DFT results

We ran DD-PBE0 on HSE06 geometries on C on Ge's site next to N on Ge's site in diamond-cubic Ge (Fd-3m) (at the measured lattice, charge -2, spin 1/2, about C1 symmetry, nucleus: Ge with 4 Ge at 2.45 to 2.54 Å, 5.61 Å from the atom with the most spin) (remark: probably depends on the cell's size; rough, as it's sensitive to the k-mesh; the isotropic part lacks core polarization) and found that its isotropic hyperfine coupling A_iso of the ⁷³Ge nucleus is -20.8 MHz and its ⁷³Ge dipolar hyperfine constant T (A∥ = a_iso + 2T) is -3.09 MHz.